Calculated properties

Task: estimate the r2SCAN result for an O atom (bonded to 2 In and 1 Ga; 3.17 Å from the defect) at interstitial H (charge +1; as a hydroxyl; nearest metals Zn at 2.5 Å, Ga at 2.5 Å, In at 2.6 Å, In at 3.4 Å and In at 3.4 Å) in am-InGaZnO4 (remark: such values missed their lab check; a learned potential made the glass).
Answer: ¹⁷O quadrupole coupling constant (C_Q) 5.76 MHz and electric-field-gradient (EFG) asymmetry η 0.42